Calculated properties

TaWO4 (Cmmm), (010) surface, 7.1 Å film | PBE | average nearest-neighbor distance ⟨dNN⟩ 1.965 Å | film thickness t from the outermost nuclear positions 6.984 Å | closest atom–atom distance 1.873 Å
Sr₂NF (#166), (11-20) face, film 7.6 angstroms in thickness | PBE | average nearest-neighbor distance ⟨dNN⟩ 2.438 Å | film thickness t from the outermost nuclear positions 5.579 Å | closest atom–atom distance 2.401 Å
ordered Hf₀.₅Zr₀.₅Ge (#59), (100) face, film 4.0 angstroms in thickness | PBE | average nearest-neighbor distance ⟨dNN⟩ 2.760 Å | film thickness t from the outermost nuclear positions 2.516 Å | closest atom–atom distance 2.711 Å
Li₃InGa (#160), (11-20) face, film 9.0 angstroms in thickness | PBEsol | average nearest-neighbor distance ⟨dNN⟩ 2.710 Å | film thickness t from the outermost nuclear positions 7.551 Å | closest atom–atom distance 2.667 Å
ordered Ta₀.₂₅Nb₀.₇₅, film, in (110) orientation,, ~12 Å thick, outermost Nb replaced by Au | PBEsol | average nearest-neighbor distance ⟨dNN⟩ 2.762 Å | thickness excluding van der Waals radii 9.113 Å | substituent–host nearest-neighbor distance in the film 2.764 Å
TaVO₅ (#11), (010) face, film 3.7 angstroms in thickness | PBEsol | average nearest-neighbor distance ⟨dNN⟩ 1.763 Å | film thickness t from the outermost nuclear positions 2.207 Å | closest atom–atom distance 1.624 Å
Mo₂S₂SeTe (#8), free-standing 2D crystal, layer count 1 | PBE+D3(BJ) | average nearest-neighbor distance ⟨dNN⟩ 2.480 Å | thickness excluding van der Waals radii 3.457 Å | a 3.271 Å | unit cell dimension b 5.648 Å
CoPtNi, (001) film, about 13 Å thick ({0001} on the underlying hexagonal axes), with Pd for the outermost Pt | PBE | average nearest-neighbor distance ⟨dNN⟩ 2.518 Å | thickness excluding van der Waals radii 10.64 Å | substituent–host nearest-neighbor distance in the film 2.591 Å